First-principles data

Q: What does PET-OMAD-S (machine-learned potential) give for BePbSb2 [I-42d, No. 122]?
A: The elastic stiffness c44 is 28.13 GPa, the maximum zone-centre phonon frequency ω_max of the modelled cell is 494.1 cm-1, the Poisson's ratio (Voigt–Reuss–Hill average) is 0.303, the polycrystalline longitudinal sound velocity is 3.340 km s⁻¹, the transverse sound velocity v_t of the polycrystalline aggregate is 1.775 km s⁻¹ and the Debye characteristic temperature from elastic data is 193.2 K.

Q: What does PET-OMAD-S (machine-learned potential) give for TiRhCu2 [I4/mmm, No. 139]?
A: The elastic stiffness c44 is 104.6 GPa, the Poisson's ratio (Voigt–Reuss–Hill average) is 0.317, the polycrystalline longitudinal sound velocity is 5.504 km s⁻¹, the transverse sound velocity v_t of the polycrystalline aggregate is 2.849 km s⁻¹ and the Debye characteristic temperature from elastic data is 406.1 K.

Task: estimate the SevenNet-l3i5 (machine-learned potential) result for BaRu2Sn2 [I4/mmm, No. 139].
Answer: elastic stiffness c44 12.32 GPa, Poisson's ratio (Voigt–Reuss–Hill average) 0.399, polycrystalline longitudinal sound velocity 3.605 km s⁻¹, transverse sound velocity v_t of the polycrystalline aggregate 1.475 km s⁻¹ and Debye characteristic temperature from elastic data 171.8 K

Q: What does GGA-PBEsol give for HfTiN [P3m1, No. 156]?
A: The elastic stiffness c44 is 16.95 GPa, the direction-averaged Drude plasma frequency is 3.932 eV, the Drude plasma frequency for light polarized in the basal plane is 3.797 eV, the ħω_p,c is 4.188 eV, the mean ρ_0 × λ over crystal directions is 9.138 10⁻¹⁶ Ω m² and the resistivity–mean free path product in the basal plane is 9.790 10⁻¹⁶ Ω m².

Q: What does HSE give for MnPb4 [Im-3m]?
A: The elastic stiffness c44 is 14.05 GPa, the maximum spin magnetic moment on a single atom is 4.361 μB, the Poisson's ratio (Voigt–Reuss–Hill average) is 0.306, the polycrystalline longitudinal sound velocity is 2.579 km s⁻¹, the transverse sound velocity v_t of the polycrystalline aggregate is 1.364 km s⁻¹ and the Debye characteristic temperature from elastic data is 145.3 K.

Q: What does PET-OMat-S (machine-learned potential) give for Rb2Mg2SbBi [P4mm, No. 99]?
A: The elastic stiffness c44 is 9.77 GPa, the Poisson's ratio (Voigt–Reuss–Hill average) is 0.233, the polycrystalline longitudinal sound velocity is 2.850 km s⁻¹, the transverse sound velocity v_t of the polycrystalline aggregate is 1.682 km s⁻¹ and the Debye characteristic temperature from elastic data is 168.0 K.

Q: What does PET-OMat-S (machine-learned potential) give for NiCd2Zn3O6 [R3, No. 146]?
A: The elastic stiffness c44 is 13.14 GPa, the Poisson's ratio (Voigt–Reuss–Hill average) is 0.398, the polycrystalline longitudinal sound velocity is 4.910 km s⁻¹, the transverse sound velocity v_t of the polycrystalline aggregate is 2.018 km s⁻¹ and the Debye characteristic temperature from elastic data is 284.1 K.

Q: What does MACE-MPA-0+D3(BJ) (machine-learned potential) give for Ti2Sn3S10 [P-3m1]?
A: The elastic stiffness c44 is 13.80 GPa and the Poisson's ratio (Voigt–Reuss–Hill average) is 0.257.